Calculated properties

Task: estimate the PBEsol ΔSCF on r²SCAN+rVV10 geometries result for an F atom (in F5W; bonded to W) of the adsorbed product of the step O-H* + WF6 → O-WF5* + HF on 4H-SiC(0001) surface functionalized with one OH at each top-layer Si site (adsorbate coverage of 1.02 per nm²) (remark: its lab check passed, but had no case like this; an idealized termination; the product may have lower forms; less sure, as electrons probably drifted into a level that the hole pulls down).
Answer: F 1s binding energy (referenced to the vacuum level of the adsorbate-free surface, calibrated to one measured line) 690.01 eV

Q: What does PBEsol on HSE06 geometries give for a pair made of In at the Ga position and interstitial O in β-gallia [C2/m, #12] (charge -1, spin 1/2, on the Ga site with 6 O at a mean 2.00 Å, about C1 symmetry, nucleus: O with 2 Ga at 1.85 to 1.86 Å and 1 In at 2.11 Å, 2.16 Å from the atom with the most spin) (remark: this charge is never the stable one)?
A: The ¹⁷O A<sub>iso</sub> is -30.0 MHz, the ¹⁷O anisotropic HFCC A<sub>aniso</sub> (A∥ = A<sub>iso</sub> + 2A_aniso) is -37.7 MHz, the nuclear quadrupole coupling constant of ¹⁷O is -2.16 MHz and the ∫(ρ↑ − ρ↓) dV over the atom's Voronoi cell is 0.219 electrons.

Task: estimate the r²SCAN molecular dynamics result for the recoil ejection of I from the surface of initially clean Cu(111) with 1.5 I atoms added per nm² (single trajectory, topmost I bonded to 3 Cu atoms of the slab and given 3.231 eV of kinetic energy along the outward normal, 0.66 nm² supercell, T = 0 K).
Answer: outward z-displacement of I at time 24.49 fs 0.53 angstrom, outward z-displacement of I at time 53.04 fs 1.06 angstrom, outward z-displacement of I at time 87.46 fs 1.58 angstrom, outward z-displacement of I at time 123.33 fs 2.01 angstrom and outward z-displacement of I at time 177.14 fs 2.52 angstrom

Q: What does HSE06 give for Sc on Ca's site next to a vacancy of Ca in CaF2 [Fm-3m] (in the lowest form on its migration path) (remark: not checked against measurements)?
A: The lowest principal elastic dipole moment at charge -1 and E<sub>F</sub> = E<sub>v</sub> (positive sign: defect expands the lattice) is -0.3 eV, the second-largest principal value of the elastic dipole tensor P<sub>ij</sub> at q = -1 with the Fermi level at the valence band edge (positive sign for expansion) is 1.8 eV and the largest eigenvalue of the defect force-dipole tensor at charge -1, with the Fermi level at the valence band edge (positive when the defect expands the lattice) is 2.2 eV.

Task: estimate the HSE06 (partly with r²SCAN force constants) + T-matrix and Boltzmann transport result for Sc at the Al position in α-aluminium oxide (charge state -1, 1 unpaired electron, free-carrier scattering neglected, directionally averaged) (remark: the same calculation in r2SCAN missed its lab check on dopants that give free carriers; the defect's scattering is probably a little low; leaves out scattering by the defect's spin or reorientation).
Answer: defect concentration for a 10% reduction in lattice thermal conductivity at room temperature 3.3e+19 per cm³ and defect concentration for a 50% reduction in lattice thermal conductivity at room temperature 5.9e+20 per cm³

Q: What does transition-state theory on rev-vdW-DF2//r²SCAN+rVV10 give for the reaction O-GaEt(OH)* + H2O → O-Ga(OH)2* + C2H6 (co-reactant's ligand exchange; following O-H* + GaEt3 → O-GaEt2* + C2H6 and then O-GaEt2* + H2O → O-GaEt(OH)* + C2H6; the grafted Ga is bonded to one O and one OH of the surface) on α-cristobalite SiO<sub>2</sub>(101) surface with 4.9 single silanol groups/nm² (simulation cell of area 1.63 nm²) (remark: r2SCAN+rVV10 missed its lab check on barriers; a higher saddle may lie on the way)?
A: The log10 of the number of barrier crossings per second per free site from the gas at 1 Torr and 200 °C is -6.8, the log10 of the number of barrier crossings per second per free site from the gas at 1 Torr and 300 °C is -5.2, the log10 of the number of barrier crossings per second per free site from the gas at 1 Torr and 400 °C is -4.0, the log10 surface reaction rate constant (s⁻¹, from the adsorbed state, 100 °C) is -9.2, the log10 surface reaction rate constant (s⁻¹, from the adsorbed state, 200 °C) is -4.4 and the log10 surface reaction rate constant (s⁻¹, from the adsorbed state, 300 °C) is -1.2.

Q: What does r²SCAN-D4//ωB97X-D3(BJ) give for the pre-reactive complex for gas-phase ligand exchange between TaH<sub>2</sub>F<sub>3</sub> and AlH<sub>3</sub> to form TaH<sub>3</sub>F<sub>2</sub> and AlH<sub>2</sub>F (multiplicity: singlet) (remark: not checked against measurements)?
A: The 298 K enthalpy referenced to the isolated reactants is -143.2 kJ/mol.

Q: What does LAK on r²SCAN geometries give for an H atom (neighbours Zn at 1.63 Å (which has 3 O), Zn at 1.68 Å (4 O); nearest O at 2.45 and 2.77 Å) at interstitial H (charge -1; as H on metal; nearest metals Zn at 1.6 Å, Zn at 1.7 Å, Zn at 2.8 Å, Zn at 3.1 Å and Zn at 3.2 Å) in amorphous In-Zn oxide (In:Zn = 1:3) (remark: such values missed their lab check, which had only other elements; a learned potential made the glass; usually not the lowest form at this charge; includes a lasting rearrangement of the glass)?
A: The ²H quadrupolar coupling constant (C_Q) is 0.084 MHz and the quadrupole asymmetry parameter η is 0.19.

Task: estimate the r²SCAN+rVV10 result for an interstitial K atom in trigonal tellurium [P3<sub>1</sub>21, #152].
Answer: Bader charge of the K atom in charge state +1 0.71 e

Task: estimate the LC-ωPBE-D3(BJ)/SMD//B3LYP-D4 result for the nucleophilic cleavage by F⁻ of the Si–N bond in the Si(OH)<sub>3</sub>-NHSi(NH<sub>2</sub>)<sub>3</sub> cluster model of Si3N4 in aqueous media (plus 3 explicit H2O, etchant conc. 1 M, proceeding associatively) (remark: this method missed its lab check; the change with temperature is unreliable; ωB97M-V's Si-N barriers are far below those from measured etch rates).
Answer: log10 of the Eyring rate constant per bond (s⁻¹) at 80 °C and 1 M etchant 0.1

Q: What does PBEsol give for the band of the Si-Cl stretch of Cl bonded to Si (one mode per cell) at the reacting site before the step Cl* + H* → HCl(g) (at neighbouring atoms of two dimers in one row (Si-Cl and Si-H)) on otherwise clean Si0.25Ge0.75(001)-2×1 (simulation cell of 2.5 nm²) (remark: not checked against measurements; rough, from few k-points)?
A: The per-cell infrared absorption intensity summed over x and y in the surface plane is 24 km/mol.

Q: What does HSE06 ΔSCF on r²SCAN+rVV10 geometries give for a C atom (in C4H13N2Si; bonded to 3 H and N; one of 4 alike) of the adsorbed product of the step O-H* + SiH(NMe2)3 → O-SiH(NMe2)2* + HNMe2 on Ge(100)-(2×1), with one OH and one H on each dimer, and every OH on the same side of the row (coverage 0.78 per nm²) (remark: not checked against measurements; the product may have lower forms)?
A: The C 1s binding energy shift with respect to C bound to 3 H and one N in gaseous tris(dimethylamino)silane is -0.55 eV.

Q: What does HISS give for hydrogen interstitial (H_i) in a-In-Al-Zn-O with In:Al:Zn = 3:1:2 (N = 154 atoms, sample 4, E<sub>F</sub> − E<sub>CBM</sub> = 0, with respect to ½H<sub>2</sub>) (remark: a learned potential made the glass; not checked against measurements)?
A: The ΔE<sub>f</sub> of the most stable configuration among the sites, q = +1 is -0.84 eV and the formation energy at the most stable site in charge state -1 (hydride only at charge -1) is 0.52 eV.

Task: estimate the rev-vdW-DF2 result for the band of the Zn-C stretch of CH2 bonded to C and Zn (mixed with the Ga-O stretch of O bonded to Ga, In and Zn; one mode per cell) at the reacting site after the step O-H* + ZnEt2 → O-ZnEt* + C2H6 on amorphous InGaZnO4 with 6.9 OH per nm² (1.2 nm² cell) (remark: not checked against measurements; one small patch, and a learned potential made the glass; the product may have lower forms).
Answer: per-cell infrared absorption intensity for light polarized normal to the surface 5.7 km/mol

Task: estimate the LAK on r²SCAN geometries result for an O atom (bonded to 3 Ga; 3.95 Å from the defect) at interstitial H (charge -1; as a hydroxyl; nearest metals In at 2.5 Å, Ga at 2.6 Å, Ga at 2.6 Å, In at 3.0 Å and Ga at 3.2 Å) in a-InGaO (In:Ga = 1:5) (remark: such values missed their lab check; a learned potential made the glass; metals trap two of the electrons, and in HSE06 such forms are almost never as stable as charge +1).
Answer: C_Q (e²qQ/h) of ¹⁷O 4.58 MHz

Q: What does HSE06 give for oxygen vacancy with incorporated hydrogen near the interface between amorphous Al<sub>2</sub>O<sub>3</sub> and the amorphous SiO<sub>2</sub> beneath it (2.1 Å into the a-Al<sub>2</sub>O<sub>3</sub> from interface 1) (remark: one site in one model; the defect moves or rebonds away from this site)?
A: The total spin magnetization in charge state -1 is 0.00 μ_B, the d<sub>min</sub> of the H atom (bond to Al, q = -1) is 1.581 angstrom and the intrinsic atomic orbital (IAO) partial charge of H in charge state -1 is -0.20 e.

Task: estimate the r²SCAN+rVV10 result for a tetragonal P4mm KNbO<sub>3</sub>(001) slab between two Ir-terminated IrAl(001) contacts held at the same potential (16 cation planes thick, ending in NbO2 below and KO above, CsCl-type IrAl strained to fit the film, abrupt single-domain model, polarized toward the top interface, reached by spontaneous reversal from the opposite polarity, planes counted from the interface that the polarization points away from) (remark: not checked against measurements; the electrode is strained by up to 6.1%).
Answer: mean cation Bader charge q<sub>Bader</sub> in cation plane 1 2.58 e, mean cation Bader charge q<sub>Bader</sub> in cation plane 2 0.83 e, mean cation Bader charge q<sub>Bader</sub> in cation plane 3 2.85 e, mean cation Bader charge q<sub>Bader</sub> in cation plane 4 0.83 e, mean cation Bader charge q<sub>Bader</sub> in cation plane 5 2.85 e and mean cation Bader charge q<sub>Bader</sub> in cation plane 6 0.83 e

Task: estimate the rev-vdW-DF2 result for the Ir(100) surface step *Ir(acac)2 → *Ir(CH<sub>3</sub>C(O)CHC(CH<sub>2</sub>)O)(acac) + *H (acac: acetylacetonate) (remark: this method missed its lab check; the barrier may be far too high, as the path may not begin at the reactant's lowest pose).
Answer: activation energy (E<sub>a</sub>) relative to the adsorbed reactant state 0.91 eV

Q: What does optB88-vdW//rev-vdW-DF2 give for H<sub>2</sub>* + Cl* → HCl* + H* at the (100) facet of CoSi terminated by both Co and Si, with 8.5 Cl per nm² already preadsorbed (A = 1.17 nm²) (remark: the same calculation in rev-vdW-DF2 missed its lab check on clean surfaces' barriers; the barrier may be too high, as the path starts above the reactants' lowest state; the surface itself rearranges; it binds differently on the clean surface; the clean surface's value is doubtful)?
A: The transition-state energy relative to that on the clean surface, both referenced to the gas phase is 1.67 eV.

Q: What does ωB97M-V/SMD//B3LYP-D4 give for the reaction of HCl with GeH(SiH<sub>3</sub>)<sub>2</sub>–OH (model compound for SiGe) that cleaves the Ge–O linkage in aqueous solution (with 3 extra water molecules treated explicitly, 1 mol L⁻¹ preassembled etchant, via an associative pathway) (remark: this method missed its lab check; the change with temperature is unreliable)?
A: The activation free energy at 80 °C (largest rise from the reactants or any earlier minimum) is 25.4 kJ/mol and the common logarithm of the transition-state theory (TST) rate per bond per second with 1 molar pre-associated etchant at 80 °C is 9.1.

Q: What does RPBE//rev-vdW-DF2 give for the splitting of CH<sub>2</sub>NH<sub>2</sub>* into CH<sub>2</sub>* and NH<sub>2</sub>* on the scandium/silicon-terminated (010) face of ScSi (c the shortest axis, b the longest) (remark: not checked against measurements)?
A: The reaction energy for separately adsorbed reactants and products is -0.46 eV.

Q: What does ωB97M-V//r²SCAN+rVV10 give for OH on F/H-terminated AlN(10-10) (one F atop every surface Al, one H atop every surface N) (molecularly adsorbed at 1.08 per nm²) (remark: not checked against measurements; a bond of the surface opens)?
A: The adsorption energy, defined as E(adsorbate/surface) − E(surface) − E(free adsorbate) is -0.68 eV.

Task: estimate the optB88-vdW//rev-vdW-DF2 result for the surface reaction AlCl₄* → AlCl₃* + Cl* over θ-CuAl₂(101) (Al/Cu termination) (remark: the same calculation in rev-vdW-DF2 missed its lab check).
Answer: activation energy (E<sub>a</sub>) relative to the adsorbed reactant state 0.12 eV

Task: estimate the r²SCAN result for V_O near an interface of HfO<sub>2</sub>/SiO<sub>2</sub>/Si(110) (SiO<sub>2</sub> side of interface 1 between the upper Si(110) surface and amorphous SiO<sub>2</sub>, depth 0.2 Å, site coordinated to 2 Si) (remark: one site in one model; the same calculation in HSE06 missed its lab check).
Answer: Hubbard U of the defect level, U_eff, with q = 0 as the middle charge state 5.39 eV

Task: estimate the RPBE on r²SCAN geometries result for K at the Al position in AlTi<sub>2</sub>C [P6<sub>3</sub>/mmc, #194] (remark: not checked against measurements).
Answer: solution energy of K relative to bulk K and bulk Al 4.38 eV

Q: What does RPBE give for V2AlC [P63/mmc] (MAX-phase structure, in tension along [10-10], other stresses relaxed) (remark: the same calculation in r2SCAN missed its lab check)?
A: The tensile σ<sub>ideal</sub> (first true-stress peak) is 27.9 GPa.

Q: What does HSE06 give for an interstitial Cr atom in Bi<sub>3</sub>SbTe<sub>6</sub> [R-3m, #166] (ordered alloy) (remark: a lower state may be missing; a further charge may be stable; this method missed its lab check)?
A: The highest stable defect charge state is 2 e and the lowest stable defect charge state is 0.00 e.

Task: estimate the r²SCAN+rVV10 result for enol acetylacetone adsorbed on clean Nb(110) (molecularly adsorbed at 0.81 per nm²) (remark: this method missed its lab check; at best metastable, as a reacted form is lower in r2SCAN+rVV10).
Answer: adsorption energy, defined as E(adsorbate/surface) − E(surface) − E(free adsorbate) -3.52 eV

Q: What does r²SCAN give for C on As's site next to a vacancy of B in cubic BAs [F-43m] (charge 0, C3v symmetry, local vibrational mode: the 2nd highest of 5, mostly of atoms other than the defect's C, 2-fold degenerate, in a phonon gap) (remark: another spin is lower in r2SCAN; less sure, as it changed much with one k-point)?
A: The normalized kinetic energy distribution (KED) weight of the B atom contributing 4th most to the mode out of 5 nearby is 0.06 and the normalized kinetic energy distribution (KED) weight of the B atom contributing 5th most to the mode out of 5 nearby is 0.05.

Q: What does HSE06 ΔSCF on r²SCAN+rVV10 geometries give for a C atom (bonded to 3 H and Al; one of 2 alike) of intact adsorbed AlMe2Cl on bare Si0.5Ge0.5(100), with buckled dimers (p(2×2)) (coverage 0.82 per nm²) (remark: not checked against measurements; one random arrangement of the alloy; at best metastable, as a reacted form is lower)?
A: The chemical shift of the carbon 1s binding energy relative to carbon bound to 3 H and Al in vapour-phase dimethylaluminium chloride is -1.65 eV.

Q: What does rev-vdW-DF2//r²SCAN+rVV10 give for the etch step (*N)(*O)2Si(NH2) + HF(g) → (*O)2SiF(NH2) + *NH (HF breaking the Si-N back bond) on amorphous Si2N2O with 1.7 NH2, 3.4 OH and 3.4 NH per nm² (at the Si that starts bonded to O at 1.63, O at 1.64, N at 1.71 and N at 1.72 Å, whose 1.72 Å bond breaks, 1.18 nm² cell) (remark: r2SCAN+rVV10 missed its lab check on barriers; a lower path may exist; its edge-sharing tetrahedra may be unusually reactive; one patch of a glass that a learned potential made; one site of one small amorphous model; the surface is metastable, as it has a lower form)?
A: The E<sub>act</sub> (adsorbed reactants → TS) is 1.35 eV, the saddle-point energy relative to the separated-reactant asymptote is 0.41 eV and the reverse barrier is 0.91 eV.

Task: estimate the r²SCAN-D4//ωB97X-D3(BJ) result for the metathesis reaction Rh(CH<sub>2</sub>CHCH<sub>2</sub>)(CO)<sub>2</sub> + In(CH<sub>3</sub>)<sub>3</sub> → Rh(CH<sub>3</sub>)(CO)<sub>2</sub> + In(CH<sub>2</sub>CHCH<sub>2</sub>)(CH<sub>3</sub>)<sub>2</sub> in the gas phase (remark: not checked against measurements).
Answer: heat of reaction ΔH at 298 K 157.2 kJ/mol